DFT results

crystal  symmetry  observed  functional  result
CaF₂  Fm-3m  density 3.2 g/cm³ (fluorite, colorless), cohesive energy 5.35 eV per atom  DFT (PBE)  density ρ 3.10 g/cc; decomposition energy ΔE_d (compound minus competing phases) -1278 meV per atom; atomisation energy per atom 5.33 eV per atom
Ce₃Cu₃Sb₄  I-43d  -  r2SCAN+rVV10  density ρ 7.87 g/cc; decomposition energy ΔE_d (compound minus competing phases) -15 meV per atom; atomisation energy per atom 4.53 eV per atom
Zr₅NbSn₂  P-4m2  -  DFT (r2SCAN)  density ρ 7.51 g/cc; decomposition energy ΔE_d (compound minus competing phases) 82 meV per atom; atomisation energy per atom 5.52 eV per atom; total DOS at the Fermi energy 1.12 per eV per atom
garnet-type Ca₃In₂Si₃O₁₂  -  -  DFT (r2SCAN)  density ρ 4.44 g/cc; decomposition energy ΔE_d (compound minus competing phases) -19 meV per atom; atomisation energy per atom 5.88 eV per atom
CsTl4Br5  C2/m  -  DFT (PBE)  density ρ 5.47 g/cc; decomposition energy ΔE_d (compound minus competing phases) 5 meV per atom; atomisation energy per atom 2.63 eV per atom
Na3YBr6  R-3  -  r2SCAN+rVV10  density ρ 3.50 g/cc; decomposition energy ΔE_d (compound minus competing phases) 17 meV per atom; atomisation energy per atom 3.58 eV per atom
TiBN  Cmcm  -  DFT (PBE)  density ρ 4.70 g/cc; decomposition energy ΔE_d (compound minus competing phases) 326 meV per atom; atomisation energy per atom 6.67 eV per atom; total DOS at the Fermi energy 0.24 per eV per atom
CaNi₂Si₂  I4/mmm  -  DFT (r2SCAN)  density ρ 4.69 g/cc; atomisation energy per atom 4.80 eV per atom; total DOS at the Fermi energy 0.54 per eV per atom
Li₃Sc(BO₃)₂  P2₁/c  -  DFT (r2SCAN)  density ρ 2.65 g/cc; decomposition energy ΔE_d (compound minus competing phases) -5 meV per atom; atomisation energy per atom 5.98 eV per atom
Ti₃Os  Pm-3n  -  DFT (PBE)  density ρ 8.77 g/cc; decomposition energy ΔE_d (compound minus competing phases) 49 meV per atom; atomisation energy per atom 6.37 eV per atom; total DOS at the Fermi energy 1.18 per eV per atom
antiperovskite Nd₃TlN  -  -  DFT (PBE)  density ρ 8.43 g/cc; decomposition energy ΔE_d (compound minus competing phases) -100 meV per atom; total DOS at the Fermi energy 0.38 per eV per atom
LaCoO3  C2/c  LaCoO3 (R-3c): density 7280 kg/m³ (298 K, theoretical density from lattice constants)  r2SCAN+U  density ρ 6.88 g/cc; decomposition energy ΔE_d (compound minus competing phases) 7 meV per atom
Y₂MgFeO₆  P2₁/c  -  DFT (PBE)  density ρ 5.34 g/cc; decomposition energy ΔE_d (compound minus competing phases) 9 meV per atom; atomisation energy per atom 6.05 eV per atom; total DOS at the Fermi energy 0.26 per eV per atom
Co₄O₃(PO₄)₂  P-1  -  r2SCAN+U  density ρ 4.70 g/cc; decomposition energy ΔE_d (compound minus competing phases) 38 meV per atom
Hg₃SCl₂  P-1  -  r2SCAN+rVV10  density ρ 7.45 g/cc; decomposition energy ΔE_d (compound minus competing phases) 24 meV per atom; atomisation energy per atom 1.87 eV per atom
M-type LuTaO4  C2/c  LuTaO4 (phase not stated): density 9.75 g/cm³  DFT (PBEsol)  density ρ 9.93 g/cc